Computed values

- Hf1 Mg4 in I4/mmm: DFT (r2SCAN) density of states at the Fermi energy 0.47 per eV per atom
- chalcopyrite InGaP2: DFT (r2SCAN) band gap pressure coefficient 92.2 meV/GPa, calculated derivative of the band gap with respect to ln V -7.13 eV, calculated dE_g^dir/d ln V -7.13 eV, bulk modulus 77.4 GPa [experiment: Ga0.5In0.5P (alloy, F-43m): pressure slope of the gap 84 meV/GPa]
- SrAgAl4 in Cmcm: DFT (r2SCAN) formation enthalpy -0.15 eV per atom
- Pd9InBi2 in P4/mmm: DFT (r2SCAN) mean Bader effective charge QB of Pd -0.25 e, mean Bader effective charge QB of In 0.82 e, mean Bader effective charge QB of Bi 0.70 e